Compound  Symmetry  Method  Result
GdCuPb  P6₃mc  r2SCAN  sizes of spin moments (with spin-orbit coupling, Gd) 7.09 μB
Rb3MnH8  P63mc  r2SCAN  site moments (Mn) 1.59 μB